compound; symmetry; method; average volume per atom [Å³ per atom]
Zr2Cr4Si3C3; C2/c; DFT (r2SCAN); 11.9